Calculated properties

With ωB97M-V//r²SCAN+rVV10, we obtain for RuO₄ on hydroxylated monoclinic HfO₂(001) with 7.6 bridging OH per nm² (molecular adsorption, coverage 0.95 nm⁻²) (remark: not checked against measurements) an E_ads (negative for stable adsorption) of -0.62 eV.
With optB88-vdW//rev-vdW-DF2, we obtain for CH₃ on F/Rh(111) at an F precoverage of 11.9 atoms/nm² (slab cell with a surface area of 1.01 nm²) (remark: the same calculation in rev-vdW-DF2 missed its lab check on clean surfaces) an adsorption energy (negative values indicate binding) of -1.83 eV and a ΔΔE_ads vs. clean surface (positive = weaker binding) of 0.16 eV.
With rev-vdW-DF2, we obtain for ScCp3 adsorbed on Al/Sc-terminated Al3Sc(111) precovered with 6.9 CH3 per nm² (slab cell with a surface area of 2.03 nm²) (remark: this method missed its lab check on clean surfaces) an adsorption energy (negative values indicate binding) of -0.60 eV.
With rev-vdW-DF2//r²SCAN+rVV10, we obtain for W(CO)₆ on the rutile SnO₂ (110) surface, bare (molecular adsorption, coverage 0.78 nm⁻²) (remark: not checked against measurements; depends on the slab's thickness) an E_ads (negative for stable adsorption) of -0.79 eV.
With r²SCAN+rVV10//rev-vdW-DF2, we obtain for Ir(EtCp)(CO)2 adsorbed on Ir(111) precovered with 1.9 (EtCp) per nm² (slab cell with a surface area of 1.61 nm²) (remark: the same calculation in rev-vdW-DF2 missed its lab check on clean surfaces; an adsorbate's ring lies on the surface, and has nearly left its metal) an adsorption energy (negative values indicate binding) of -3.53 eV and a ΔΔE_ads vs. clean surface (positive = weaker binding) of 0.69 eV.
With rev-vdW-DF2, we obtain for HF on Si-terminated tetragonal MoSi₂(112) in the presence of preadsorbed fluorine (16.9 × 10¹⁴ atoms/cm²) (slab cell with a surface area of 1.24 nm²) (remark: this method missed its lab check on clean surfaces; the surface itself rearranges; the layer has a lower arrangement that the search missed; may include a further rebuilding of the surface) an adsorption energy (negative values indicate binding) of -0.24 eV and a ΔΔE_ads vs. clean surface (positive = weaker binding) of 0.02 eV.
With HSE06-D3//r²SCAN+rVV10, we obtain for aniline adsorbed on bare diamond(100), with symmetric dimers (2×1) (coverage 0.99 per nm², intact) (remark: the same calculation in r2SCAN+rVV10 missed its lab check) an E_ads (negative for stable adsorption) of -6.28 eV.
Calculations on adsorbed N₂H₄ on a ruthenium (101̄5) surface already covered with 1.8 ethylbenzene molecules per square nanometer (1.69 nm² cell, PhEt: ethylbenzene) with RPBE//rev-vdW-DF2 (remark: the same calculation in rev-vdW-DF2 missed its lab check on clean surfaces) yield an adsorption energy (negative values indicate binding) of -0.70 eV.
With RPBE-D3//r²SCAN+rVV10, we obtain for GaMe3 adsorbed on bare tetragonal SrTiO3(001), TiO2-ended (molecular adsorption, coverage 0.83 nm⁻²) (remark: not checked against measurements; the real surface's reconstruction is left out) an E_ads (negative for stable adsorption) of -1.20 eV.
Calculations on Al/Ru-terminated RuAl(110) with adsorbed Al(N(CH₃)₂)2(EtCp) with RPBE//rev-vdW-DF2 (remark: the same calculation in rev-vdW-DF2 missed its lab check; an adsorbate's ring lies on the surface, and has nearly left its metal) yield an adsorption energy (negative values indicate binding) of -1.11 eV and a formation energy taking Al(s), CH₄(g), NH₃(g) and H₂(g) as the reference states of 11.37 eV.
Calculations on Co(Me-amd)2 adsorbed on Si-terminated CoSi2(111) precovered with 8.1 Cl per nm² (1.49 nm² cell, Me-amd: N,N'-dimethylacetamidinate) with r²SCAN+rVV10//rev-vdW-DF2 (remark: the same calculation in rev-vdW-DF2 missed its lab check on clean surfaces; the surface itself rearranges; includes a transfer of charge that depends on the cell, and is probably overstated; may be bound too weakly, as this method favours another spin) yield an adsorption energy (negative values indicate binding) of -2.07 eV.
With optB88-vdW//rev-vdW-DF2, we obtain for WCl₅* on CH₃-precovered Si-terminated t-WSi₂(112) (4.8 CH₃ per nm²) (slab cell with a surface area of 1.24 nm²) (remark: the same calculation in rev-vdW-DF2 missed its lab check on clean surfaces; an adsorbed state may be short-lived) an adsorption energy (negative values indicate binding) of -0.83 eV.
Calculations on NO on the (110) surface of molybdenum precovered with 2.7 CH₂CHCH₂ species per nm² (slab cell with a surface area of 1.12 nm²) with rev-vdW-DF2 (remark: this method missed its lab check on clean surfaces) yield an adsorption energy (negative values indicate binding) of -3.82 eV and a ΔΔE_ads vs. clean surface (positive = weaker binding) of 0.00 eV.
Calculations on acetic acid adsorbed on bare anatase TiO2(001) (molecular adsorption, coverage 0.78 nm⁻²) with RPBE-D3//r²SCAN+rVV10 (remark: the real surface's reconstruction is left out; the surface is metastable, as it has a lower form; at best metastable, as a reacted form is lower in r2SCAN+rVV10; a bond of the surface opens) yield an E_ads (negative for stable adsorption) of -1.52 eV.
Calculations on InMe3 adsorbed on α-quartz SiO2(0001) with 9.7 F per nm² (molecular adsorption, coverage 0.70 nm⁻²) with ωB97M-V//r²SCAN+rVV10 (remark: not checked against measurements) yield an E_ads (negative for stable adsorption) of -0.45 eV.
Calculations on NF3 adsorbed on bare Ni(111) (coverage 1.20 per nm², intact) with rev-vdW-DF2 (remark: the same calculation in r2SCAN+rVV10 missed its lab check; at best metastable, as a reacted form is lower in r2SCAN+rVV10) yield an E_ads (negative for stable adsorption) of -0.31 eV.
With RPBE-D3//r²SCAN+rVV10, we obtain for adsorbed AsH₃ on Si(111):Cl with every surface Si site bearing one Cl (molecular adsorption, coverage 0.87 nm⁻²) (remark: not checked against measurements) an E_ads (negative for stable adsorption) of -0.16 eV.
Calculations on CO on GaN(101̄0) with every top Ga capped by one OH and every top N capped by one H (molecular adsorption, coverage 1.01 nm⁻²) with RPBE-D3//r²SCAN+rVV10 (remark: not checked against measurements; at best metastable, as a reacted form is lower in r2SCAN+rVV10) yield an E_ads (negative for stable adsorption) of -0.21 eV.
With r²SCAN+rVV10, we obtain for CO adsorbed at the bare (110) facet of RuO₂ (molecular adsorption, coverage 0.85 nm⁻²) (remark: this method missed its lab check; the slab's magnetism is unchecked; the slab's magnetism is probably much exaggerated) an E_ads (negative for stable adsorption) of -1.72 eV.
With RPBE//rev-vdW-DF2, we obtain for HCN on Al-terminated NiAl(100) (remark: the same calculation in rev-vdW-DF2 missed its lab check) an adsorption energy (negative values indicate binding) of -1.72 eV and a ΔEf (vs. CH₄(g), NH₃(g), H₂(g)) of 1.48 eV.